First-principles data

r²SCAN with HSE06 band edges run on hafnium silicate [I4₁/amd, #141], K_Si (remark: a charge may not be stable; the host's gap may be too narrow; the carriers probably lie mostly on the host's atoms) finished: trap level E_t − E_v (+/0) = 2.31 eV, trap depth E_c − E_t (+/0) = 4.94 eV, trap level E_t − E_v (0/-) = 2.41 eV, trap depth E_c − E_t (0/-) = 4.84 eV
HSE06 run on silicon carbodiimide nitride [Aea2, #41], Mo_Si (remark: less sure for a partly filled d or f shell; the carriers may be the host's own; a charge may not be stable; the host's gap may be too narrow) finished: trap level E_t − E_v (-/2-) = 4.92 eV, trap depth E_c − E_t (-/2-) = 0.86 eV